Calculated properties

DFT-r2SCAN run on C substituting for Si at the metastable form of the coincidence interface of Si-terminated NiSi2(111) with O-terminated α-quartz SiO2(0001), substituting for Si 0.7 Å from the interface plane, one solute atom per 0.88 nm², matched at 7:4 surface cells, rotated by 19.1°, SiO2 strained by 2.4% and 2.4% (remark: not checked against measurements; an idealized interface, with no sites tried inside the SiO2; the partner has distorted; the clean interface may be only metastable) finished: segregation energy from its most stable form, off the lattice sites beside an empty Si site, in bulk NiSi2 (negative if bound) = -2.33 eV